Within LAK ΔSCF on r2SCAN geometries, a Ga atom (neighbours O at 1.81, 1.83 and 1.88 Å; H at 1.65 Å; nearest metal Ga at 3.11 Å; 1.65 Å from the defect) at an O vacancy holding one H (charge +1; as H on metal; the missing O was bonded to 3 In and 1 Ga; nearest metals Ga at 1.9 Å, In at 2.2 Å, In at 2.4 Å, In at 2.6 Å and Zn at 3.3 Å) in amorphous InGaZnO4 of low density (5.53 g/cm³) (remark: not checked against measurements; a learned potential made the glass; includes a lasting rearrangement of the glass; without the cell's charged background, about 0.2 eV higher per unit of positive charge) is found to have a Ga 2p core-level binding energy shift relative to the Ga average in the defect-free film of -0.09 eV.
Within r2SCAN ΔSCF on r2SCAN+rVV10 geometries, an N atom (in C9H16HfN2; bonded to 2 C and Hf) of the adsorbed product of the step O-Hf(C5H5)(NMe2)2* + H → O-Hf(C5H5)(NMe2)(NMeCH2)* + H2 (earlier: HfCp(NMe2)3 binds at O-H and loses NMe2 as HNMe2) on low-cristobalite SiO₂ (101) facet terminated by single silanols at 4.9/nm² (coverage 0.61 per nm²) (remark: its lab check passed, but had no case like this; the product may have lower forms) is found to have a N 1s BE (vs. E_vac of the adsorbate-free surface, one-point calibration to experiment) of 403.97 eV.